First-principles data

Formula  Space group  System  Functional  Work function [eV]
Tl<sub>5</sub>Sm<sub>3</sub>  No. 63  (001) face, terminated by Tl over 2 Sm  r2SCAN  3.60
CoTiP  No. 62  (001) face, terminated by Ti over P  r2SCAN  3.72
MnHoSi  No. 62  (100) face, terminated by Ho over Mn  r2SCAN  2.42
NbMo7  P4/mmm  (001) surface, ending in half a plane of NbMo over 2 Mo  r2SCAN  3.48